Calculated properties

Q: What does transition-state theory on optB88-vdW//r2SCAN+rVV10 give for H2O adsorbed on a full inhibitor layer of methanesulfonic acid (bound by MeSO3H + OH* → CH3SO3* + H2O; 3.4 per nm²) on OH-terminated amorphous SiO2 (4.1 OH nm⁻²) (slab cell with a surface area of 1.45 nm²) (remark: r2SCAN+rVV10 missed its lab check on layers' densities and losses; one patch of a glass that a learned potential made; the slab has a lower form)?
A: The Arrhenius E_des for intact molecular desorption at 250 °C is 0.52 eV, the log10 of the first-order rate constant for molecular desorption in s⁻¹ at 150 °C is 9.1, the log10 of the first-order rate constant for molecular desorption in s⁻¹ at 250 °C is 10.3, the log10 of the first-order rate constant for molecular desorption in s⁻¹ at 350 °C is 11.1 and the log10 of the first-order rate constant for molecular desorption in s⁻¹ at 450 °C is 11.6.